Crystal & Symmetry & System & Theory & Result \\
\hline
MnNi$_3$Sn$_8$ & P422 & - & PBEsol+DMFT & largest persistent d-electron local moment in the paramagnet 2.949 μ_B; largest instantaneous d-shell magnetic moment 3.227 μ_B \\
tetragonal SiS2 & I-42d & Nb substituting for Si, 1 in 8 & mBEEF & total magnetization of the cell 0.999 μ_B; largest atomic spin magnetic moment 0.728 μ_B \\